Q: What does r2SCAN+rVV10 give for cubic CeO<sub>2</sub> (111) on a hexagonal ZnS (0001)A [4H polytype] substrate?
A: The interfacial work of separation is 1.12 J/m2, the minimum atom–atom distance between film and substrate is 2.03 Å and the interface dipole potential step ΔV is -0.79 eV.

Task: estimate the r2SCAN+rVV10 result for orthorhombic Pd<sub>3</sub>S (001) on a cubic AlSb (110) substrate (remark: this method failed a lab check: work of separation).
Answer: interfacial work of separation 2.03 J/m2

Q: What does r2SCAN+rVV10 give for monoclinic In<sub>6</sub>S<sub>7</sub> (001) on a tetragonal BaTiO<sub>3</sub> (210) substrate?
A: The interfacial work of separation is 1.00 J/m2 and the interface dipole potential step ΔV is 1.56 eV.

Q: What does r2SCAN+rVV10 give for Pm-3m NiAl(110) on R-3m LaSb5O12(10-14) (remark: this method failed a lab check: work of separation)?
A: The interfacial work of separation is 2.03 J/m2.